First-principles data

* adsorbed Ru(CO)4 on Ru(0001): rev-vdW-DF2 (remark: this method missed its lab check; some starts fell apart, so it may be short-lived) surface binding energy of the adsorbate, Eb (negative if bound) -4.19 eV, energy of formation from Ru(s), CH4(g), H2O(g) and H2(g) 4.84 eV
* Si32P4O74 supercell representing PSG with Si/P = 8, one HF molecule, at the bottleneck of one simulation cell, within a ring of 7 Si and 7 O, centered 2.52 Å from the nearest atom of the unperturbed glass, shortest contact H···O 1.80 Å: r²SCAN on r²SCAN+rVV10 geometries (remark: not checked against measurements; the glass is a bond-switching model) percolation barrier for permeation through the glass, measured from the free gas -0.14 eV, diffusion barrier (highest point on the lowest-barrier path through the glass, relative to the lowest-energy site) 0.51 eV